Computed values

Formula	Space group	System	Theory	Remark	Result
ordered Mg0.5Cd0.5O	Cm, No. 8	O vacancy defect (VO), 2a site (0.31, 0, 0.46), most favorable growth conditions for the defect	r²SCAN with HSE06 band edges	further charges may be stable	ΔEf(q = 0) with the Fermi energy at the VBM 0.63 eV
Mg2NF	I41/amd	S on F's site, in the growth that favours it most	r²SCAN with HSE06 band edges	further charges may be stable	ΔEf(q = 0) with the Fermi energy at the VBM 3.17 eV; ΔEf(q = -1) with the Fermi energy at the VBM 4.58 eV
ZnInGaO4	R3m	Mg on In's site, in the growth that favours it most	r²SCAN with HSE06 band edges	-	ΔEf(q = +1) with the Fermi energy at the VBM 2.05 eV
Pb3ZrTi2O9	Pmm2, No. 25	Nb-for-Ti substitution (NbTi), in the growth environment that most promotes this defect	r²SCAN with HSE06 band edges	further charges may be stable	ΔEf(q = +1) with the Fermi energy at the VBM -1.89 eV
Al4SnO7	Pmn2_1, No. 31	Sn on the Al site (SnAl), Wyckoff position 4b at (0.24, 0.67, 0.01), most favourable chemical potential limit for the defect	r²SCAN with HSE06 band edges	-	ΔEf(q = +1) with the Fermi energy at the VBM -0.90 eV
Li2CaGeO4 (lithium calcium germanate)	I-42m, No. 121	Sb-for-Ge substitution (SbGe), in the growth environment that most promotes this defect	r²SCAN with HSE06 band edges	-	ΔEf(q = +1) with the Fermi energy at the VBM -2.26 eV; ΔEf(q = 0) with the Fermi energy at the VBM 2.16 eV; ΔEf(q = -1) with the Fermi energy at the VBM 6.16 eV
ZnBeTe2	Pmn2_1, No. 31	Mn-for-Zn substitution (MnZn), in the growth environment that most promotes this defect	r²SCAN+rVV10 with HSE06 band edges	-	ΔEf(q = 0) with the Fermi energy at the VBM 0.22 eV
Sr3ScP3	P2_1/c, No. 14	Sc on the Sr site (ScSr), 4e site at (0.31, 0.74, 0.79), most favorable growth conditions for the defect	r²SCAN+rVV10 with HSE06 band edges	further charges may be stable	ΔEf(q = -1) with the Fermi energy at the VBM 3.40 eV